r2SCAN+rVV10 gives orthorhombic Pt₃Ge₂Sb [Cmcm] a density of 12.96 g/cm^3, a cohesive energy per atom of 5.26 eV atom⁻¹ and an electronic density of states at the Fermi level N(EF) of 0.405 per eV per atom. r2SCAN meta-GGA predicts that hexagonal TcSi₂ [P6₂22] has a density of 6.60 g/cm^3, a decomposition energy ΔEd (compound minus competing phases) of 225 meV atom⁻¹, a cohesive energy per atom of 5.50 eV atom⁻¹ and an electronic density of states at the Fermi level N(EF) of 0.45 per eV per atom. r2SCAN+rVV10 gives Ga3AsSe3 [R3m] a density of 5.23 g/cm^3, a decomposition energy ΔEd (compound minus competing phases) of 24 meV atom⁻¹ and a cohesive energy per atom of 3.49 eV atom⁻¹. r2SCAN meta-GGA predicts that BaZn2(AsO4)2 [R-3] has a density of 5.32 g/cm^3, a decomposition energy ΔEd (compound minus competing phases) of 13 meV atom⁻¹ and a cohesive energy per atom of 4.45 eV atom⁻¹. r2SCAN meta-GGA gives trigonal Pd₂Cu₅Be₅ [P-3m1] a density of 7.56 g/cm^3, a decomposition energy ΔEd (compound minus competing phases) of 46 meV atom⁻¹, a cohesive energy per atom of 4.09 eV atom⁻¹ and an electronic density of states at the Fermi level N(EF) of 0.30 per eV per atom. r2SCAN meta-GGA predicts that monoclinic MgFe₂As₂ [P2/c] has a density of 5.34 g/cm^3, a decomposition energy ΔEd (compound minus competing phases) of 78 meV atom⁻¹, a cohesive energy per atom of 3.60 eV atom⁻¹ and an electronic density of states at the Fermi level N(EF) of 0.29 per eV per atom. r2SCAN+U predicts that tetragonal WO₂ [P4₂/mnm] has a density of 10.23 g/cm^3, a decomposition energy ΔEd (compound minus competing phases) of 44 meV atom⁻¹ and an electronic density of states at the Fermi level N(EF) of 0.05 per eV per atom. As measured, WO2 (δ, P21/c) has a density of 10.82 g/cm³ (theoretical (X-ray) density). r2SCAN+U gives orthorhombic ZnPt₃O₇ [Pnma] a density of 9.80 g/cm^3 and a decomposition energy ΔEd (compound minus competing phases) of 44 meV atom⁻¹.